Simulation summary

WC gives AlSc2In (Cmcm) (on the lattice of MgSc2In) an electronic DOS in a window of about ±0.2 eV centered on the Fermi energy of 0.664 states/eV per atom.
PBEsol predicts that BaZnGa3 (I-4m2, no. 119) (remark: without LO-TO splitting) has a highest optical phonon frequency at Γ of 190 1/cm.
SG4 gives Co2PtNiAlSi (I212121) (-0.5% biaxial strain in the (100) plane) an average volume per atom of 13 Å3/atom.
LDA predicts that Zr4InB2Se (P-6m2, no. 187) (on the lattice of Zr4InC2Se) has an electronic DOS in a window of about ±0.2 eV centered on the Fermi energy of 0.539 states/eV per atom.